DFT results

Formula	System	Method	Remark	Energy of the substitutional Si above the most stable state of Si there [eV]	Energy of the pair of substitutional Si and a vacancy on Cu sites above the most stable state of Si there [eV]	Energy of the Si interstitial or interstitialcy above the most stable state of Si there [eV]
Si diffusion along the coincidence interface of Cu(111) with Si-terminated 3C-SiC(111)	matched at 13:9 surface cells, rotated by 13.9°, SiC strained by -1.4% and -1.4%	RPBE	the same calculation in r2SCAN missed its lab check; an idealized interface	0.00	0.93	1.73